DFT results

SnHfSi2O8 (Cmm2, No. 35) / r2SCAN / volume 9.9 Å³/atom
SrCu2O3 (Pmmn, No. 59), uniaxial [001] strain of -1% / MACE-MPA-0 (machine-learned potential) / volume 13.5 Å³/atom